Ba2LaO3 [Immm], interstitial Co; r2SCAN; binding energy of an extra cobalt atom to the host lattice -2.86 eV; ΔV on adding one Co atom 17.9 Å³; change in total cell magnetisation on addition of one cobalt atom 0.00 μ_B